rhombohedral lanthanum gallium oxide; a learned potential, on slabs that it relaxed and DFT didn't; Wulff-averaged surface energy from slabs optimized by a machine learning interatomic potential without DFT relaxation: 1.47 J m-2; fractional contribution of the dominant facet family to the Wulff surface area, using MLFF-relaxed rather than DFT-relaxed slabs: 41 %; flatness of the Wulff construction from slabs optimized with a machine-learned interatomic potential and not with DFT: 1; equilibrium morphology elongation (slabs optimised with an ML potential, not with DFT): 1.02; sphericity of the equilibrium crystal shape from slabs relaxed with a machine-learning potential rather than DFT: 0.95